First-principles data

Within r²SCAN, ZrPd₆Bi [P4/mmm, tetragonal] is found to have a density of states within about 0.2 eV of the Fermi energy of 0.434 states/eV per atom. SrPtGe2 [R-3m] was studied in HSE, where its density of states within about 0.2 eV of the Fermi energy equals 0.243 states/eV per atom and its Fermi-surface average of v_F equals 8.938 10⁵ m/s.